DFT results

1. (001) Sr2SiO4 surface (space group Fddd, No. 70), 6.4 Å film: SevenNet-l3i5 (machine-learned potential) surface energy σ 0.69 J/m2
2. (100) TiAg4 surface (space group I4/m, No. 87), 9.6 Å film: vdW-DF-cx (remark: doubtful: it includes the strain energy of another functional's geometry) surface energy σ 2.01 J/m2
3. (010) BiGaSe3 surface (space group P2_1/m, No. 11), 7.8 Å film: r2SCAN meta-GGA (remark: doubtful: it includes the strain energy of another functional's geometry) surface energy σ 0.26 J/m2
4. (001) pyrite-type RhO2 surface, 14.4 Å film: HSE06 hybrid DFT (remark: doubtful: it includes the strain energy of another functional's geometry) surface energy σ 1.69 J/m2
5. (0001) Rh3Pt surface (space group P6_3/mmc, No. 194), 4.4 Å film: PET-OMat-S (machine-learned potential) surface energy σ 1.78 J/m2
6. (001) CsAuSe2S surface (space group C2/c, No. 15), 10.6 Å film: r2SCAN meta-GGA surface energy σ 0.12 J/m2
7. (10-11) hexagonal MgB2 surface, 12.7 Å film: rMS-RPBEl (remark: doubtful: it includes the strain energy of another functional's geometry) surface energy σ 1.77 J/m2
8. La3AuZn2 (space group P4/mmm), (110) surface, 10.5 Å film: HISS (remark: doubtful: it includes the strain energy of another functional's geometry) surface energy σ 0.84 J/m2